Simulation summary

* CsMg4BiSb2 (P4/mmm, tetragonal): r2SCAN+rVV10 formation enthalpy -0.57 eV atom⁻¹
* LaMg9Pd2 (I4_1/amd, tetragonal): r2SCAN maximum ρλ over the transport axes 24.6 ×10⁻¹⁶ Ω m²
* BaLuFe4O7 (P2_1, monoclinic): r2SCAN+U Lu NQCC (absolute value) 441 MHz, highest ν_NQR(Lu) 92.2 MHz
* SrMg4Si2 (P4_2/mnm, tetragonal): r2SCAN perceptual lightness L* 80, a* (CIELAB colour) -1, b* (CIELAB color) 1, C* 1
* PbS3 (P2_1/m, monoclinic): r2SCAN+rVV10 in-plane me* 0.34 m_0, conduction-band density-of-states effective mass 0.46 m_0, 300 K effective density of conduction-band states NC 7.8e+18 cm^-3, splitting between the lowest and second-lowest conduction bands 0.59 eV, effective mass (holes) 0.31 m_0, effective hole mass in the layer plane 0.52 m_0
* CsHgNbCl6 (P312, trigonal): r2SCAN+rVV10 conduction-band density-of-states effective mass 13 m_0, 300 K effective density of conduction-band states NC 1.2e+21 cm^-3, splitting between the lowest and second-lowest conduction bands 0.00 eV, effective mass (holes) 14 m_0, mdh* 13 m_0, NV (300 K) 1.2e+21 cm^-3
* Y2PtZn (Fm-3m, cubic): r2SCAN perceptual lightness L* 68, a* (CIELAB colour) 13, b* (CIELAB color) 11, C* 17
* CaCu3Ga2Ta2O12 (Pn-3): HSE06 maximum absolute site-projected moment within Cu spheres 0.74 Bohr magnetons
* Ba4CaMg (P4/mmm, tetragonal): r2SCAN total magnetic moment per atom 0.00 μB per atom
* AgSn2Se3S (R-3m): r2SCAN+rVV10 S NQCC (absolute value) 2.12 MHz, highest ν_NQR(S) 1.06 MHz
* CoPd5 (Cmmm, orthorhombic): r2SCAN spontaneous magnetization 0.53 T, spin polarization at the Fermi level -53 %
* BaSr2CrO5 (I4/mcm): r2SCAN+U cell volume per atom 15.5 Å³ per atom
* Ca3In2NpN6 (C2/m): r2SCAN cell volume per atom 13.7 Å³ per atom
* YVGe (P4/nmm, tetragonal): r2SCAN perceptual lightness L* 75, a* (CIELAB colour) -2, b* (CIELAB color) 2, C* 3
* Nd7O5(SeO3)4Cl3 (P-1, triclinic): r2SCAN electron band mass 5.60 m_0
* PbBeSi2O6 (C2/c, monoclinic): r2SCAN EFG Vzz (Si) -2.51 ×10²¹ V/m², EFG asymmetry parameter η at the Si site 0.56
* Sc3NiIr2Sn3 (P-62m, hexagonal): r2SCAN calculated band gap 0.00 eV
* Sc4RhAl12 (Im-3m, cubic): r2SCAN unscreened free-carrier plasma energy ħω_p 3.37 eV, lowest bulk plasmon energy 15.70 eV, solar energy absorption of an opaque layer 40 %, daylight transmittance of a 10 nm film 17 %, avg. Im ε_inter for λ from 800 to 2500 nm 44
* Ca8PtZn2 (C2/m, monoclinic): r2SCAN Ca–Pt nearest-neighbor distance 2.98 angstrom, Ca–Zn nearest-neighbor distance 3.08 angstrom
* MnIrPd6 (Fm-3m): r2SCAN formation enthalpy -0.14 eV atom⁻¹
* Mg3Zn2Ga3 (Cmcm, orthorhombic): r2SCAN imaginary dielectric function ε2 (interband only) at 3 eV 15, imaginary dielectric function ε2 (interband only) at 5 eV 2.8
* Zr3TeI7 (P3m1, trigonal): r2SCAN+rVV10 ⟨V_Bader⟩(Zr) 16.0 Å³, ⟨V_Bader⟩(Te) 40.7 Å³, ⟨V_Bader⟩(I) 43.4 Å³
* Mg2MnTiN4 (P2/m, monoclinic): r2SCAN conduction-band density-of-states effective mass 1.4 m_0, 300 K effective density of conduction-band states NC 4.2e+19 cm^-3, E(next same-spin CB) − E(lowest CB) 0.61 eV, effective mass (holes) 0.76 m_0, mdh* 0.94 m_0, NV (300 K) 2.3e+19 cm^-3
* Cu2TeS (P-4m2, tetragonal): r2SCAN incompressibility 76 GPa